{"formula": "monoclinic C6Cl4O2", "sg": "P21/c, No. 14", "case": "biaxially strained by +4.5% in the (001) plane, cell otherwise fixed", "xc": "HSE06+D3", "theoretical smallest valence-to-conduction band gap at the same k-point [eV]": 2.710, "strain energy [meV atom⁻¹]": 1.848, "mean in-plane stress σ∥ (positive = tensile) [GPa]": 0.470}
{"formula": "monoclinic Ba2CPNIBr", "sg": "Pm, No. 6", "xc": "DFT (r2SCAN)", "theoretical smallest valence-to-conduction band gap at the same k-point [eV]": 3.186}
{"formula": "triclinic C4H8N2O2S", "sg": "P-1, No. 2", "xc": "evGW@r²SCAN", "theoretical smallest valence-to-conduction band gap at the same k-point [eV]": 5.895}
{"formula": "monoclinic Li2Al2Se3Te", "sg": "Pm, No. 6", "xc": "HSE06+D3(BJ)", "theoretical smallest valence-to-conduction band gap at the same k-point [eV]": 1.537}
{"formula": "tetragonal HgPb4S3Se2", "sg": "I4/mmm, No. 139", "xc": "PBE0", "theoretical smallest valence-to-conduction band gap at the same k-point [eV]": 1.796}
{"formula": "trigonal HfSn2SSe5", "sg": "P3m1, No. 156", "xc": "HSE06+D3", "theoretical smallest valence-to-conduction band gap at the same k-point [eV]": 1.744}
{"formula": "RbKLiP", "sg": "P63mc", "xc": "sX-LDA", "theoretical smallest valence-to-conduction band gap at the same k-point [eV]": 0.325}
{"formula": "rhombohedral SrBi2O4", "sg": "R-3m, No. 166", "xc": "r²SCAN+D3(BJ)", "theoretical smallest valence-to-conduction band gap at the same k-point [eV]": 2.906}
{"formula": "rhombohedral LuRbO2", "sg": "R-3m, No. 166", "case": "in the LuAuO2 lattice", "xc": "r²SCAN+D3(BJ)", "theoretical smallest valence-to-conduction band gap at the same k-point [eV]": 0.442}
{"formula": "MgZn3STe3", "sg": "R3m", "xc": "hybrid DFT (HSE06)", "theoretical smallest valence-to-conduction band gap at the same k-point [eV]": 1.588}
{"formula": "W3MoSe6Te2", "sg": "Pmm2", "xc": "DFT (LDA)", "theoretical smallest valence-to-conduction band gap at the same k-point [eV]": 0.874}
{"formula": "triclinic Au5LaS4", "sg": "P-1, No. 2", "xc": "GW (G₀W₀@HSE06)", "theoretical smallest valence-to-conduction band gap at the same k-point [eV]": 1.715}